Computed values

MgNiGe2O6 in #146, temperature: 300
functional: Boltzmann equation in PET-MAD, on a structure that the potential relaxed and DFT didn't
relative coherence contribution to the lattice thermal conductivity at room temperature (BTE, machine-learned potential): 5.27 %
MLIP-BTE ratio of four-phonon to total scattering for heat-conducting modes at room temperature: 7.8 %
phonon mean free path at 50% cumulative lattice thermal conductivity at room temperature (BTE, machine-learning potential): 25.3 nm
lattice thermal conductivity κ_a at room temperature (Boltzmann transport, ML potential): 8.81 W m-1 K-1
κ_lat along the b axis at room temperature from the phonon Boltzmann equation with a machine-learned potential: 8.81 W m-1 K-1
lattice thermal conductivity along the c axis at room temperature (BTE, MLIP): 7.34 W m-1 K-1